CoFeB2 [Pmn21] | revPBE | volume per atom 8.0 A^3/atom
Sn2Cu3Ag3 [Pm], (001) plane strained biaxially by -3% | MACE-MPA-0 (machine-learned potential) | volume per atom 16.7 A^3/atom
Sn4CuAu3 [P2/m], -1% uniaxial deformation along [001] | r2SCAN | volume per atom 21.9 A^3/atom
BiV3Tl2O8 [C2/m] | PBE+U | volume per atom 14.4 A^3/atom